{"formula": "α-cristobalite SiO2(101) with 4.9 single silanols per nm²", "case": "reaction O-BEt2* + NH3 → O-BEt(NH2)* + C2H6 (co-reactant's ligand exchange; following O-H* + BEt3 → O-BEt2* + C2H6; the grafted B is bonded to one O of the surface), 1.63 nm² cell", "xc": "HSE06-D3(BJ)//r2SCAN+rVV10 with a CCSD(T) cluster correction", "remark": "r2SCAN+rVV10 missed its lab check on barriers", "activation energy from the adsorbed state [eV]": 1.77, "ETS relative to the separated reactants [eV]": 0.88, "ΔE‡_rev (adsorbed products → TS) [eV]": 2.02}